Simulation summary

| Compound | Space group | Theory | Mean linear thermal expansion at 300 K by a learned potential [10⁻⁶/K] | Mean linear thermal expansion from 300 to 1000 K by a learned potential [10⁻⁶/K] | Mean Grüneisen parameter at 300 K by a learned potential | Thermal pressure coefficient at 300 K by a learned potential [MPa/K] |
|---|---|---|---|---|---|---|
| Pr2MgCu6 | C2/m | a learned potential, quasi-harmonic to first order, on a structure that the potential relaxed and DFT didn't | 17.8 | 18.3 | 1.78 | 4.17 |